Simulation summary

* Nb2CN (1 0 0) surface [Imm2], slab thickness = 8.9 Å: r2SCAN WF 4.0 eV
* Nb2MoZn [P4/mmm], (110) surface, 11.5 Å film: PBEsol WF 4.8 eV
* Ni5Si (0 0 1) surface [Pmmn], slab thickness = 9.8 Å: r2SCAN+rVV10 WF 4.6 eV
* CaTaIr (1 0 1) surface [P4/nmm], slab thickness = 15.0 Å: vdW-DF-C09 WF 3.3 eV